With HSE06, we obtain for ordered ZnS0.5Se0.5 in Cm, no. 8 (remark: doubtful: it includes the strain energy of another functional's geometry) an energy relative to the Cm order with 44% unlike pairs of 1.008 meV/atom.
Calculations on Ba3ZnSe4 in R-3c with r2SCAN yield a median energy of the optical transitions of 5.930 eV.
Calculations on Co3RuNi4Si4 in P-1, no. 2 (+2% biaxial strain in the (100) plane) with r2SCAN-L yield a density of states within about 0.4 eV of the Fermi level of 0.832 states/eV per atom.
Calculations on MgZrPdAg in F-43m, no. 216 with PBEsol yield a lowest optical phonon at the zone centre (negative if imaginary) of 82.28 cm⁻¹.
Calculations on ZrPd3Ge2Si2 in Pm, no. 6 with SG4 yield a volume of 16 Å³/atom.
With r2SCAN, we obtain for BaMnNiP2 in I-4m2, no. 119 (+3% shear strain between [001] and [100]) a mean distance to the nearest neighbour of 2.428 Å, a shortest distance from Ba to its first shell of neighbours of 3.286 Å and a longest distance from Ba to its first shell of neighbours of 3.771 Å.
Calculations on NaBaVF6 in P312, no. 149 (-0.5% biaxial strain in the (0001) plane) with HSE06 yield a net magnetic moment of 0.2 μB/atom.
With HSE06, we obtain for RbGaBiH in P3m1, no. 156 a mean electron effective mass of 0.02 m_e.
Calculations on Co3Ni4 in R3, no. 146 with MEAM (force field) yield an elastic constant C44 of 79.45 GPa, a Poisson's ratio (Hill average) of 0.307, a longitudinal speed of sound in a polycrystal of 6.000 km/s, a transverse speed of sound in a polycrystal of 3.166 km/s and an elastic Debye temperature of 473.7 K.
With r2SCAN, we obtain for Au5Zn4Si in P4/mmm, no. 123 a formation energy of -0.1 eV/atom.
With PBEsol, we obtain for ordered MnAl1.5Ga1.5 in C222, no. 21 (+2.4% biaxial strain in the (001) plane, other dimensions held) a net magnetic moment of 0.5 μB/atom.
Calculations on CrCo in Pm-3m, no. 221 with r2SCAN (remark: doubtful) yield a bulk modulus of 130 GPa.
Calculations on Pd6NiBi in P4/mmm, no. 123 (-1% uniaxial strain along [001]) with PET-OMat-S (machine-learned potential) yield a volume of 16 Å³/atom.
Calculations on Pd3Al in Pm-3m, no. 221 with r2SCAN yield a bulk modulus of 184 GPa.
With MACE-MPA-0 (machine-learned potential), we obtain for cubic perovskite GeTiO3 a longitudinal speed of sound in a polycrystal of 7.061 km/s, a transverse speed of sound in a polycrystal of 3.551 km/s and an elastic Debye temperature of 521.2 K.
Measurements on Bi4Te3 (pilsenite, R-3m) find a density of 8.45 g/cm³. Calculations on Bi4Te3 in R-3m with r2SCAN+D3(BJ) yield a lattice constant a of 4.442 Å, a lattice constant c of 86.03 Å, a density of 8.258 g/cm³ and a mean distance to the nearest neighbour of 3.089 Å.
Calculations on LaCu2O4 in I41/a, no. 88 with HSE06 yield a net magnetic moment of 0.1 μB/atom.
Calculations on chromium disulfide in Pa-3, no. 205 with LDA (remark: doubtful: it includes the strain energy of another functional's geometry) yield an energy relative to the octahedral (1T) structure of -9.52 meV/atom.
With optPBE-vdW, we obtain for ScMnGe in I4/mmm, no. 139 a net magnetic moment of 0.5 μB/atom.
Calculations on Nb2MoAl7Co in Cm, no. 8 with PBEsol yield a bulk modulus of 145 GPa.
Calculations on Ta6CrMo5 in Immm, no. 71 with r2SCAN yield a longest distance from Cr to its first shell of neighbours of 2.753 Å.
With r2SCAN, we obtain for MgBe3Se4 in P-43m, no. 215 a theoretical smallest direct gap of 3.248 eV.
With HSE06, we obtain for MgCd3Te4 in P-4m2 a volume of 35 Å³/atom.
With PBEsol, we obtain for Al5InNP3As2 in Pm, no. 6 an elastic Debye temperature of 417.1 K.